First-principles data

Calculations on Rh7Sn3 (space group C2/m, no. 12) with DFT (r2SCAN) yield an absorption cross section per unit volume of a small sphere in water from 400 to 700 nm of 13 μm²/μm³ and an absorption cross section per unit volume of a small sphere in water from 700 to 1350 nm of 3.2 μm²/μm³.

With DFT (r2SCAN), we obtain for SrRuGa2 (space group R-3m, no. 166) an absorption cross section per unit volume of a small sphere in water from 400 to 700 nm of 20 μm²/μm³ and an absorption cross section per unit volume of a small sphere in water from 700 to 1350 nm of 3.9 μm²/μm³.

With DFT (r2SCAN), we obtain for SrPt2Ga2 (space group I4/mmm) an absorption cross section per unit volume of a small sphere in water from 400 to 700 nm of 28 μm²/μm³ and an absorption cross section per unit volume of a small sphere in water from 700 to 1350 nm of 5.5 μm²/μm³.

Calculations on BaSr3Pd8 (space group R3m) with DFT (r2SCAN) yield an absorption cross section per unit volume of a small sphere in water from 400 to 700 nm of 19 μm²/μm³ and an absorption cross section per unit volume of a small sphere in water from 700 to 1350 nm of 4.4 μm²/μm³.

Calculations on ordered Mg0.5Zn1.5IrSi (space group P3m1, no. 156) with DFT (r2SCAN) yield an absorption cross section per unit volume of a small sphere in water from 400 to 700 nm of 13 μm²/μm³ and an absorption cross section per unit volume of a small sphere in water from 700 to 1350 nm of 6.1 μm²/μm³.

With DFT (r2SCAN), we obtain for vanadium monoboride (space group Pnma, no. 62) an absorption cross section per unit volume of a small sphere in water from 400 to 700 nm of 12 μm²/μm³ and an absorption cross section per unit volume of a small sphere in water from 700 to 1350 nm of 4.5 μm²/μm³.

With DFT (r2SCAN), we obtain for Ca2PtGa3 (space group Cm, no. 8) an absorption cross section per unit volume of a small sphere in water from 400 to 700 nm of 17 μm²/μm³ and an absorption cross section per unit volume of a small sphere in water from 700 to 1350 nm of 5.3 μm²/μm³.

With DFT (r2SCAN), we obtain for Ti8PtAu3 (space group P4/mmm, no. 123) an absorption cross section per unit volume of a small sphere in water from 400 to 700 nm of 14 μm²/μm³ and an absorption cross section per unit volume of a small sphere in water from 700 to 1350 nm of 4.0 μm²/μm³.